First-principles data

Calculations on hafnium diantimonide(101) surface (space group I4/mcm, #140) (11.3 Å film) with sX-LDA (remark: doubtful: it includes the strain energy of another functional's geometry) yield a surface energy of 1.33 J/m².
With DFT-r2SCAN, we obtain for the (100) surface of CsCdInP2 (space group C2/m) (6.8 Å film) a surface energy of 0.28 J/m².
With DFT-HSE06, we obtain for V3PtN(100) surface (space group C2/m, #12) (17.6 Å film) (remark: doubtful: it includes the strain energy of another functional's geometry) a surface energy of 2.70 J/m².
Calculations on RuIrCu(001) surface (space group P4/nmm, #129) (10.8 Å film) with MACE-MPA-0 (machine-learned potential) yield a surface energy of 2.74 J/m².
Calculations on TiMnFeCo(110) surface (space group F-43m, #216) (8.1 Å film) with SevenNet-0 (machine-learned potential) yield a surface energy of 1.49 J/m².
Calculations on Ga4BNP4(010) surface (space group Cm, #8) (7.2 Å film) with DFT-PBEsol yield a surface energy of 0.73 J/m².
With DFT-PBEsol, we obtain for the (100) surface of Pu2Ni2Sn (space group P4/mbm) (10.6 Å film) (remark: not the ground state) a surface energy of 1.49 J/m².
Calculations on CdSn3Se4(10-10) surface (space group R-3m, #166) (3.6 Å film) with r2SCAN+SOC (remark: doubtful: it includes the strain energy of another functional's geometry) yield a surface energy of 0.33 J/m².
With SCAN+rVV10, we obtain for In3Al2AsSb4(100) surface (space group I-4m2, #119) (8.9 Å film) (remark: doubtful: it includes the strain energy of another functional's geometry) a surface energy of 0.58 J/m².
Calculations on TlInF3(010) surface (space group C2/m, #12) (8.7 Å film) with PET-MAD-S 1.6 (machine-learned potential) yield a surface energy of 0.32 J/m².
Calculations on InSn(110) surface (space group I41/amd, #141) (6.9 Å film) with DFT (LDA) (remark: doubtful: it includes the strain energy of another functional's geometry) yield a surface energy of 0.49 J/m².
With optPBE-vdW, we obtain for Ga3Al2P3Sb2(100) surface (space group Imm2, #44) (8.1 Å film) (remark: doubtful: it includes the strain energy of another functional's geometry) a surface energy of 0.71 J/m².
Calculations on Mg5Zn(10-10) surface (space group R32, #155) (6.2 Å film) with DFT-HSE06 (remark: doubtful: it includes the strain energy of another functional's geometry) yield a surface energy of 0.76 J/m².
With SevenNet-l3i5 (machine-learned potential), we obtain for ScNi2Ge2(100) surface (space group I4/mmm, #139) (7.7 Å film) a surface energy of 1.10 J/m².
With DFT-HSE06, we obtain for double perovskite LiLa2NbO6(010) surface (8.6 Å film) a surface energy of 0.97 J/m².
With DFT-r2SCAN, we obtain for the (100) surface of Sc2Mn2Ga2C (space group C2/m) (8.7 Å film) (remark: doubtful: the reference from which the result counts may be unsound) a surface energy of 1.39 J/m².
With DFT-HSE06, we obtain for Mg3IrAu2(110) surface (space group P4/mmm, #123) (4.4 Å film) (remark: doubtful: it includes the strain energy of another functional's geometry) a surface energy of 1.18 J/m².
With DFT (LDA), we obtain for FeCr2Se4(110) surface (space group C2/m, #12) (6.8 Å film) (remark: doubtful: it includes the strain energy of another functional's geometry) a surface energy of 0.98 J/m².
With HISS, we obtain for the (100) surface of Na3H2I (space group Immm) (8.6 Å film) (remark: doubtful: it includes the strain energy of another functional's geometry) a surface energy of 0.28 J/m².
With DFT-r2SCAN, we obtain for the (110) surface of LiCl (space group F-43m) (3.8 Å film) a surface energy of 0.25 J/m².
With PET-OMAD-S+D3(BJ) (machine-learned potential), we obtain for ordered HgS0.4Te0.6(100) surface (space group I-4m2, #119) (8.9 Å film) (remark: doubtful: the cells may differ in a second way, such as a distortion that only some of them made, so their differences needn't come from the stated change) a surface energy of 0.37 J/m².
Calculations on In2Al3P3As2(010) surface (space group Cm, #8) (4.0 Å film) with SOGGA (remark: doubtful: it includes the strain energy of another functional's geometry) yield a surface energy of 0.65 J/m².
Calculations on Cu2GeS2Te(100) surface (space group Imm2, #44) (7.8 Å film) with PBEsol+U (remark: doubtful: it includes the strain energy of another functional's geometry) yield a surface energy of 0.41 J/m².
Calculations on ScV2(110) surface (space group I4/mmm, #139) (4.5 Å film) with DFT-r2SCAN yield a surface energy of 1.83 J/m².
With DFT-r2SCAN, we obtain for Ba2Pd6GeAs(11-20) surface (space group R-3m, #166) (10.0 Å film) a surface energy of 0.91 J/m².
Calculations on NiAl2(100) surface (space group C2/m, #12) (12.8 Å film) with MACE-MPA-0 (machine-learned potential) yield a surface energy of 1.05 J/m².
Calculations on Ca2MoN3(001) surface (space group P-1, #2) (11.8 Å film) with DFT-HSE06 yield a surface energy of 0.88 J/m².
Calculations on the (110) surface of HfZrSi2 (space group P4/mmm) (8.0 Å film) with DFT-PBEsol yield a surface energy of 1.26 J/m².
Calculations on the (11-20) surface of ScPt4Al3 (space group R-3m) (8.6 Å film) with DFT-HSE06 (remark: doubtful: it includes the strain energy of another functional's geometry) yield a surface energy of 1.59 J/m².
Calculations on the (110) surface of Ni2AgSi (space group P4/mmm) (9.7 Å film) with DFT-HSE06 (remark: doubtful: it includes the strain energy of another functional's geometry) yield a surface energy of 1.29 J/m².
With DFT-PBEsol, we obtain for Mg3Pt7(100) surface (space group C2/m, #12) (6.9 Å film) a surface energy of 1.64 J/m².
Calculations on Cu2ZrF8(101) surface (space group I422, #97) (9.4 Å film) with DFT-HSE06 yield a surface energy of 0.42 J/m².